Calculated properties

When tungsten (W) (Im-3m) (stretched along [111], otherwise unconstrained) is calculated with DFT (PBEsol), the true tensile stress σ at ε = 15% is 33.4 GPa, the true tensile stress σ at ε = 17.5% is 36.7 GPa, the true tensile stress σ at ε = 20% is 39.3 GPa, the true tensile stress σ at ε = 22.5% is 41.0 GPa, the true tensile stress σ at ε = 25% is 41.4 GPa and the true tensile stress σ at ε = 27.5% is 40.2 GPa.

When the reaction AlH(N(CH3)3)* → AlH* + N(CH3)3* on Pt(111) is calculated with harmonic transition-state theory on rev-vdW-DF2 (remark: this method missed its lab check on barriers), the base-10 logarithm of the per-site reverse rate constant in s⁻¹ at 300 °C and unit coverages is 6.2.

When the cleavage of the Si–N bond of the silicon nitride cluster model Si(NH2)3-NHSi(NH2)3 by H3PO4 in aqueous solution (3 added explicit waters, c(etchant) = 1 mol/L, along the associative path) is calculated with ωB97M-V/C-PCM//B3LYP-D4 (remark: this method missed its lab check; probably overstates the barrier, as another protonated group would leave first; ωB97M-V's Si-N barriers are far below those from measured etch rates), the Gibbs energy of activation at 25 °C taken as the largest increase from the reactants or any preceding minimum is 46.8 kJ mol⁻¹ and the log10 of the per-bond transition state theory rate in s⁻¹ at 25 °C in 1 M etchant is 4.6.

We ran RPBE on r²SCAN+rVV10 geometries on a shorted capacitor of tetragonal (P4mm) KNbO3 (001) between TiC(001) electrodes (16 cation planes thick, ending in NbO2 below and KO above, rock-salt TiC strained to fit the film, abrupt single-domain model, at the bottom electrode) (remark: the same calculation in r2SCAN+rVV10 missed its lab check; the electrode is strained by up to 8.1%; sensitive to the k-mesh; carriers spilled into the film in r2SCAN+rVV10, so barriers and fields reflect a pinned band edge, not the interface; includes any change in the interface's bonding) and found that its electron barrier with polarization pointing away from the electrode minus that with it pointing toward the electrode is 0.52 eV.

When the gas-phase reaction Zn(acac)2 + H2O → Zn(OH)(acac) + Hacac (acac: acetylacetonato) is calculated with ωB97M(2)//PBE0-D3(BJ) (remark: not checked against measurements), the ΔH_rxn at 298 K is 97.1 kJ mol⁻¹.

When an O atom (bonded to 1 In and 3 Zn; 3.05 Å from the defect) at interstitial H (charge -1; as a hydroxyl; nearest metals In at 2.5 Å, Zn at 2.7 Å, Zn at 2.7 Å, Zn at 2.7 Å and Zn at 2.7 Å) in a-In–Ga–Zn–O with cation ratio In:Ga:Zn = 1:1:4 is calculated with DFT (r2SCAN) (remark: such values missed their lab check; a learned potential made the glass; metals trap two of the electrons, and in HSE06 such forms are almost never as stable as charge +1; includes a lasting rearrangement of the glass), the ¹⁷O quadrupolar coupling constant C_Q is 3.74 MHz and the quadrupole asymmetry parameter η is 0.68.

When GaMe3 adsorbed on fluorinated bixbyite In2O3(111), with 10.1 F per nm² (molecularly adsorbed at 0.56 per nm²) is calculated with r²SCAN+rVV10 (remark: one of several forms of this termination; at best metastable, as a reacted form is lower in r2SCAN+rVV10; a bond of the surface opens), the minimum C-In distance between adsorbate C and surface In is 2.56 Å, the minimum Ga-F distance between adsorbate Ga and surface F is 2.03 Å and the largest adsorption-induced change in Ga-C bond length is 0.096 Å.

When Co on Ru's site at the I2 stacking fault on (0001) in Ru (P63/mmc) is calculated with PBEsol on r²SCAN geometries (remark: not checked against measurements; this method finds another magnetic state), the segregation energy at the site closest to the fault plane (negative = bound) is -0.051 eV.

We ran B3LYP-D4/C-PCM with no outer waters on aqueous [TiF2(H2O)4]²⁺ (octahedral, singlet) and found that its highest harmonic vibrational frequency is 3797 cm⁻¹.

When the gas-phase dissociative electron attachment e⁻ + AlMe2(OSiH3) → AlMe(OSiH3)⁻ + CH3 is calculated with B2GP-PLYP-D3(BJ)//ωB97X-D3(BJ) (remark: not checked against measurements), the thermodynamic threshold energy at 0 K is 2.28 eV.

When the reaction O-H* + BCl3 → O-BCl2* + HCl on amorphous Si2N2O with 1.7 NH2, 3.4 OH and 3.4 NH per nm² (1.18 nm² cell) is calculated with rev-vdW-DF2//r²SCAN+rVV10 (remark: r2SCAN+rVV10 missed its lab check on barriers; a lower path may exist; a proton moves first, over the path's highest saddle; its edge-sharing tetrahedra may be unusually reactive; one patch of a glass that a learned potential made; the slab has a lower form), the transition-state energy (relative to the separated reactants, after a proton's move) is -1.20 eV and the transition-state energy of a proton's move on adsorption (relative to the separated reactants) is -0.82 eV.

When substitutional Mn on the Zn site in zinc oxide (ZnO) (charge +1, spin 2, about Cs symmetry, nucleus: Zn with 4 O at 1.96 to 2.02 Å, 3.27 Å from the atom with the most spin, mean of 2 alike) is calculated with hybrid DFT (HSE06) (remark: the isotropic part lacks core polarization), the a_iso(⁶⁷Zn) is 1.02 MHz and the ⁶⁷Zn dipolar hyperfine coupling T (A∥ = a_iso + 2T) is 0.14 MHz.

When interstitial Si in HfO2 (Pca21) is calculated with G0W0@r²SCAN + r²SCAN relaxation energies (remark: a lower state may be missing; the host's gap may be too narrow; not converged with the cell's size; not checked against measurements), the (2-/0) level relative to the valence band maximum is 5.06 eV and the (4-/2-) level relative to the valence band maximum is 5.38 eV.

When a Si dangling bond (backed by two N and one O) near the interface of Si2N2O on Si(001) (3.4 Å into the amorphous Si2N2O from interface 2, total charge 0, reaction: Si-H + NH3 → Si-NH2 + H2) is calculated with DFT (r2SCAN) (remark: one path at one site in one model; the bonds that change differ from those named; not checked against measurements), the activation energy of the forward reaction is 2.37 eV, the reverse energy barrier is 0.96 eV and the ΔE_rxn is 1.41 eV.

We ran HSE06 on r²SCAN+rVV10 geometries on a rutile TiO2/HfO2 (001) superlattice ((m, n) = (2, 2) cation layers, stress σ = 0, space group I-4) (remark: not checked against measurements; functionals give different space groups) and found that its calculated band gap is 4.0 eV.

When the reaction O-H* + Hf(MeCp)2Me(OMe) → O-Hf(MeCp)2(OMe)* + CH4 (Hf(MeCp)2Me(OMe) = methoxo(methyl)bis(methylcyclopentadienyl)hafnium) at a full inhibitor layer of butylphosphonic acid (bound by BuPO3H2 + OH* → PC4H10O3* + H2O; 3.4 per nm²) on amorphous SiO2 with 4.1×10¹⁴ OH/cm² (at a gas pressure of 10 Pa, in a 1.45 nm² simulation cell) is calculated with transition-state theory on r²SCAN+rVV10 (remark: not checked against measurements; from a constrained structure, not a true saddle; one patch of a glass that a learned potential made; the slab has a lower form; with estimated vibrations), the lg(A/s⁻¹) for the forward reaction of the adsorbed reactant, T = 250 °C is 11.2 and the log10(k/s⁻¹) from the adsorbed state at 250 °C is -32.4.

When the reaction Mo(acac)* + O* → Mo(CH3C(O)CHC(CH2)O)* + OH* on Mo(321) (acac: acetylacetonate) is calculated with r²SCAN+rVV10//rev-vdW-DF2 (remark: this method puts whole depositions too far uphill), the reaction energy relative to isolated adsorbed species, without coadsorbate interactions is 0.06 eV.

When wurtzite GaN co-doped with Li (12.5% of cation sites) and Si (25% of cation sites) (zero stress, one Ga30Si12Li6N48 special quasirandom structure (SQS), single-domain) is calculated with DFT (r2SCAN) (remark: not checked against measurements), the stiffness matrix element C11 is 337 GPa, the stiffness matrix element C12 is 115 GPa, the stiffness matrix element C13 is 87 GPa, the stiffness matrix element C33 is 371 GPa and the stiffness matrix element C44 is 97 GPa.

We ran hybrid DFT (HSE06) on interstitial hydrogen close to the interface of m-HfO2(001) with amorphous SiO2 (distance to interface 1 = 0.9 Å, in a-SiO2, CN(O) = 1 at q = +1, CN(Si) = 1 at q = -1) (remark: one site in one model; the H stays a proton, with its electrons on the stack's own atoms; this method missed its lab check) and found that its a_iso (29Si, atom with the most spin, q = 0) is -773.0 MHz.

When the reaction O-[C3H9Si]* + MoO2Cl2 → O-MoOCl2(O[C3H9Si])* at a full inhibitor layer of (dimethylamino)trimethylsilane (bound by SiMe3(NMe2) + H* → SiC3H9* + C2H7N; 2.7 per nm²) on amorphous WO3 with 4.1 × 10¹⁴ OH/cm² (model of W native oxide) (at a gas pressure of 10 Pa, in a 1.46 nm² simulation cell) is calculated with transition-state theory on optB88-vdW//r²SCAN+rVV10 (remark: not checked against measurements; one patch of a glass that a learned potential made; the product can fall back, so it assumes a further step that takes 1 s; with estimated vibrations), the log10 of the site-normalised net rate (s⁻¹) at 250 °C, parallel reactions not considered is -13.8, the log10 of the site-normalised net rate (s⁻¹) at 400 °C, parallel reactions not considered is -12.7 and the log10 of the site-normalised net rate (s⁻¹) at 550 °C, parallel reactions not considered is -12.9.

When the reaction 13/2 RhSi(s) + Rh(acac)(CO)2(g) → 3/2 Rh5Si3(s) + 2 SiO2(s) + 21/4 C(s) + 7/4 CH4(g) (acac: acetylacetonate) is calculated with rev-vdW-DF2 (remark: this method missed its lab check, putting depositions too far uphill), the ΔE_elec of reaction is -10.67 eV, the Gibbs free energy of reaction at 200 °C and 1 bar partial pressure of each gas is -10.49 eV, the Gibbs free energy of reaction at 300 °C and 1 bar partial pressure of each gas is -10.44 eV and the Gibbs free energy of reaction at 400 °C and 1 bar partial pressure of each gas is -10.39 eV.

When substitutional B on the Si site in zinc blende Ge0.5Si0.5 (F-43m) (ordered model, q = -1, n_def = 1×10²⁰ cm⁻³, without phonon-carrier scattering) is calculated with r²SCAN + T-matrix and Boltzmann transport (remark: this method missed its lab check on dopants that give free carriers; the real, disordered material conducts heat much less well), the average inverse relaxation time for phonon-defect scattering at 0.5 THz (mass term only) is 0.00054 ns⁻¹, the average inverse relaxation time for phonon-defect scattering at 1 THz (mass term only) is 0.0089 ns⁻¹, the average inverse relaxation time for phonon-defect scattering at 1.5 THz (mass term only) is 0.048 ns⁻¹, the average inverse relaxation time for phonon-defect scattering at 2 THz (mass term only) is 0.18 ns⁻¹, the average inverse relaxation time for phonon-defect scattering at 3 THz (mass term only) is 2.0 ns⁻¹ and the average inverse relaxation time for phonon-defect scattering at 4 THz (mass term only) is 3.4 ns⁻¹.

We ran hybrid DFT (HSE06) on a defect pair of substitutional C on the Al site and a native O interstitial in alpha-alumina (R-3c) (charge 0, spin 1/2, about C1 symmetry, nucleus: O with 3 Al at 1.82 to 1.88 Å and 1 O at 1.84 Å, with the most spin) (remark: this charge is never the stable one) and found that its Fermi contact hyperfine coupling a_iso of ¹⁷O is -102 MHz, its A_dip(¹⁷O) (A∥ = A_iso + 2A_dip) is -102 MHz, its CQ(¹⁷O) is -7.93 MHz, its η is 0.35, its spin density integrated over the atom's Voronoi cell is 0.591 electrons and its site-projected net spin of s character (PAW sphere) is 0.016 electrons.

When the O vacancy in cassiterite (tin dioxide) (charge +1, spin 1/2, about C2v symmetry, nucleus: Sn with 5 O at 2.01 to 2.06 Å, with the most spin, mean of 2 alike) is calculated with PBEsol on HSE06 geometries, the spin density integrated over the atom's Voronoi cell is 0.127 electrons.